Computed values

compound & symmetry & functional & result \\
\hline
lanthanum iron aluminum oxide (La$_{2}$FeAlO$_{6}$) & R$\bar{3}$, No. 148 & r2SCAN+U & mean electron mass 4.00 m_e \\
Nb-Al compound NbAl & P2$_{1}$/m, No. 11 & DFT (r2SCAN) & field gradient Vzz (Nb) -6.59 ×10²¹ V/m²; field gradient's asymmetry (Nb) 0.96; quadrupole coupling size (Nb) 51.0 MHz; highest NQR line (Nb) 7.84 MHz; field gradient Vzz (Al) 1.56 ×10²¹ V/m²; field gradient's asymmetry (Al) 0.96 \\
ZnSO$_{4}$ (anhydrous zinc sulfate) & Pnma, No. 62 & DFT (r2SCAN) & field gradient Vzz (Zn) 6.76 ×10²¹ V/m²; field gradient's asymmetry (Zn) 0.89; quadrupole coupling size (Zn) 19.9 MHz; highest NQR line (Zn) 5.37 MHz; field gradient Vzz (S) -0.97 ×10²¹ V/m²; field gradient's asymmetry (S) 0.96 \\
Ba$_{2}$OS & Cmc2$_{1}$, No. 36 & r2SCAN+rVV10 & volume 30 Å³/atom \\
Mn-Cu-Zn compound MnCu$_{5}$Zn$_{6}$ & Immm, No. 71 & DFT (r2SCAN) & states at the Fermi level per eV per atom of its element (Mn 3d) 0.66; states at the Fermi level per eV per atom of its element (Cu 3d) 0.076; states at the Fermi level per eV per atom of its element (Zn 3d) 0.007 \\
CaLaCuGaO5 & Cm & hybrid DFT (HSE06) & calculated band gap 3.1 eV \\
SrGa2 & P6/mmm & DFT (r2SCAN) & unscreened plasma energy of free electrons 3.90 eV; least unscreened plasma energy over polarisations 2.72 eV; lowest plasmon 11.76 eV; plasmonic quality −ε1/ε2 at 633 nm 0.17; sunlight absorbed by an opaque piece 53 %; daylight through a 10 nm film 44 % \\
thorium neptunium nitride (Th$_{3}$NpN$_{6}$) & R$\bar{3}$, No. 148 & DFT (r2SCAN) & electrons per atom (filled shells, Np 5f) 3.8; band centre from the valence band top (filled shells, Np 5f) -1.03 eV; electrons per atom (filled shells, N 2p) 3.8; band centre from the valence band top (filled shells, N 2p) -1.84 eV \\